Compound, Symmetry, Case, Theory, Remark, Result
"reaction SiF3-SiH3 + F⁻ (Si-Si cleavage, aqueous, Si cluster model)", -, "3 further explicit waters, etchant at 1 mol/L, associative path", PBE0-D3(BJ)/SMD//B3LYP-D4, this method missed its lab check; the change with temperature is unreliable, log10 of the Eyring rate constant per bond (s⁻¹) at 80 °C and 1 M etchant 1.3
SiClI2 adsorbed on Si-terminated ZrSi2(021) (axes c < a < b), -, -, RPBE//rev-vdW-DF2, the same calculation in rev-vdW-DF2 missed its lab check, ΔEf [HCl(g)/SiH4(g)/HI(g)/H2(g) reference] -2.11 eV
hydroxylated bixbyite In2O3(111) with 3.4×10¹⁴ cm⁻² bridging OH groups, -, "reaction O-H* + Ti(OiPr)4 → O-Ti(OiPr)3* + iPrOH (first ligand exchange), 1.78 nm² cell", RPBE//r2SCAN+rVV10, r2SCAN+rVV10 missed its lab check on barriers, "activation barrier from the adsorbed state 0.30 eV; ΔE‡ measured from the infinitely separated reactants 1.11 eV; reverse reaction barrier relative to the adsorbed product state 0.82 eV; max(Ej − Ei) over all states i and later states j of the reaction path, including the desorbed state 1.11 eV"
amorphous Al2O3 with 7.2 OH/nm², -, "reaction Mo(MeCp)(CO)2(NO) → Mo(MeCp)(CO)(NO)* + CO (Mo(MeCp)(CO)2(NO) = dicarbonyl(methylcyclopentadienyl)(nitrosyl)molybdenum), 1.11 nm² cell", rev-vdW-DF2//r2SCAN+rVV10, not checked against measurements; one patch of a glass that a learned potential made; the slab has a lower form, "adsorbed-product state energy with respect to the isolated reactants -0.03 eV; ΔE, separated reactants → separated products 0.15 eV; energy of desorption of the volatile product 0.19 eV"
the aqueous cleavage of the Si-Si bond of SiH3-SiH3 (a cluster model of silicon) by water (helped by ethylenediamine), -, "3 further explicit waters, etchant at 1 mol/L, associative path", r2SCAN-D4/SMD//B3LYP-D4, this method missed its lab check, "reactant-complex free energy at 25 °C, referenced to the free reactants 30.9 kJ/mol; Gibbs free energy of the first transition state (Si-O bond formation and H transfer) relative to the separated reactants at 25 °C 65.6 kJ/mol; ΔG(INT1, adduct) at 25 °C relative to separated reactants 61.8 kJ/mol; Gibbs free energy ΔG at 25 °C of the second transition state, in which the Si–Si bond breaks, referenced to infinitely separated reactants 68.9 kJ/mol; relative free energy of the bond-cleaved second intermediate bearing a new group on its center (25 °C, sum of isolated reactants set to zero) 48.2 kJ/mol; INT3 free energy at 25 °C referenced to infinitely separated reactants (after bond scission, with a new group on the reaction center) 46.2 kJ/mol"
4H-SiC, #186, "N-for-C substitution paired with N in an interstitial position, 4H polytype, charge 0, on the C site with 4 Si at 1.88 to 1.90 Å, atom: N with 1 N at 1.41 Å and 2 Si at 1.71 Å, part of the defect", r2SCAN, -, net Bader charge on N in the ground state -1.56 e
amorphous Ga-Zn oxide (Ga:Zn = 1:5), -, "O atom (bonded to 1 Ga and 2 Zn; 2.16 Å from the defect) at interstitial H (charge +1; as a hydroxyl; nearest metals Zn at 2.4 Å, Zn at 2.5 Å, Zn at 2.5 Å, Zn at 2.6 Å and Zn at 2.6 Å)", LAK on r2SCAN geometries, such values missed their lab check; a learned potential made the glass, C_Q(¹⁷O) 4.72 MHz
amorphous In-Ga-Zn oxide (In:Ga:Zn = 3:1:1), -, "O atom (bonded to 3 In; 3.69 Å from the defect) at an O vacancy (charge +2; the missing O was bonded to 4 In; nearest metals In at 2.4 Å, Ga at 2.4 Å, In at 2.6 Å, In at 2.7 Å and In at 2.7 Å)", r2SCAN, "not checked against measurements; a learned potential made the glass; the structure isn't a minimum in HSE06; without the cell's charged background, about 0.2 eV higher per unit of positive charge; with the core hole its sign may differ", initial-state O 1s binding energy relative to the average for oxygen in the defect-free film 0.22 eV; initial-state O 1s core-level shift (CLS) from the same atom's binding energy in the pristine structure 0.26 eV
gaseous RhOI, -, name: iodooxorhodium, B2GP-PLYP-D3(BJ)//ωB97X-D3(BJ), not checked against measurements, ionisation energy (vertical) 9.35 eV; electron affinity (adiabatic) 2.78 eV
aqueous cleavage of the Ge-O bond of Ge(OH)3-OSiH3 (a cluster model of SiGe's oxide) by two HF, -, "3 further explicit waters, etchant at 1 mol/L, its parts already together, associative path", ωB97M-V/SMD//B3LYP-D4, this method missed its lab check, "relative Gibbs energy of intermediate 3 (adduct, 25 °C, separated reactants = 0) 13.1 kJ/mol; relative Gibbs energy of TS4 (hydrogen transfer, 25 °C, separated reactants taken as zero) 26.0 kJ/mol; relative Gibbs energy of intermediate 4 (adduct, 25 °C, separated reactants taken as zero) 16.4 kJ/mol; G_rel of the 5th TS (Ge-O bond scission, T = 25 °C, referenced to separated reactants) 24.9 kJ/mol; ΔG(separated reactants → product complex) at 25 °C 4.3 kJ/mol"
beta-Si3N4 (10-10) (clean surface), -, "C atom (in CH3Al; bonded to 3 H and Al) of reacted AlMe2Cl (split into CH3Al (on N), CH3 (on Si) and Cl (on Si)), coverage 0.76 per nm²", PBEsol ΔSCF on r2SCAN+rVV10 geometries, not checked against measurements; other products may be lower, C 1s XPS chemical shift vs. gas-phase Al(CH3)2Cl (its C bonded to 3 H and Al) -0.33 eV
isolated Rb⁰–Os⁰ atom pair, -, "lowest electronic state found, relative to the separate atoms", scalar-relativistic Hartree-Fock, "not checked against measurements; lacks spin-orbit coupling, which matters here", interatomic potential at 1.1 Å 150.1 eV; interatomic potential at 1.2 Å 97.44 eV; interatomic potential at 1.3 Å 64.39 eV; interatomic potential at 1.4 Å 43.22 eV; interatomic potential at 1.5 Å 29.06 eV; interatomic potential at 1.6 Å 19.76 eV